Computed values

crystal & symmetry & case & theory & remark & result & experiment \\
\hline
C3 N2 Zr5 & C2/m, No. 12 & substitutional Mo impurity at the Zr site (site 3 of 3), substitution level 1/15 & r2SCAN meta-GGA & - & energy of substitution 2.98 eV & - \\
MoN & Pm-3m & - & DFT (PBEsol) & - & calculated VBM–CBM gap 0.00 eV & MoN (hexagonal, ordered, P63mc): band gap = 0 eV (a metal, no gap) \\
C1 Nb2 Sb1(11$\bar{2}$0) surface & R$\bar{3}$m, No. 166 & 11.4 Å thick film & PET-MAD-S 1.6 (machine-learned potential) & - & surface energy 1.88 J m⁻² & - \\
Hf4 In1 Sn1 & P4/mcc, No. 124 & substitutional Nb impurity at the Hf site, substitution level 1/16 & HISS & - & D(E) averaged from about 0.4 eV below to about 0.4 eV above E$_{F}$ 0.416 states/eV per atom & - \\
Ca1 La2 Ru1 & C2/m, No. 12 & - & rev-vdW-DF2 & - & D(E) averaged from about 0.2 eV below to about 0.2 eV above E$_{F}$ 0.762 states/eV per atom & - \\
Ba1 Ge2 Y1 Zn2 & P6$_{3}$/mmc, No. 194 & substitutional Ag impurity at the Zn site, substitution level 1/12 & MACE-MPA-0 (machine-learned potential) & - & energy of substitution 0.03 eV & - \\
C1 Mg2 N1 Ti4(11$\bar{2}$0) surface & P$\bar{3}$m1, No. 164 & 4.6 Å thick film & HSE06 hybrid DFT & - & calculated VBM–CBM gap 0.00 eV & - \\
Ag7 Al2 Au1 Sb1 & Cm, No. 8 & - & r2SCAN meta-GGA & - & cell volume per atom 17.7 Å³/atom & - \\
N8 Ti5 Zr3 & R$\bar{3}$m, No. 166 & substitutional Bi impurity at the Zr site (site 1 of 2), doped with 11.1% bismuth & r2SCAN+SOC & - & D(E) averaged from about 0.4 eV below to about 0.4 eV above E$_{F}$ 0.394 states/eV per atom & - \\
Br2 Cl2 Re1 & Immm, No. 71 & neutral interstitial Br, 30-atom host supercell, chemical potentials taken from the elemental phases & HSE06+D3(BJ) & doubtful: it includes the strain energy of another functional's geometry & formation energy E$_{f}$ 2.11 eV & - \\
SrVP2O8 & C2/m & Se substituting for O (site 2 of 3), 1 in 24 & HSE06 hybrid DFT & - & calculated occupied-unoccupied gap 1.747 eV; net magnetic moment of the simulation cell (spin only) 3 Bohr magnetons; highest spin moment of any atom 0.861 Bohr magnetons & - \\
Cd1 S2 Sn1 & P4/mmm, No. 123 & neutral interstitial Cd, supercell size: 32 atoms & HISS & - & D(E) averaged from about 0.4 eV below to about 0.4 eV above E$_{F}$ 0.169 states/eV per atom & - \\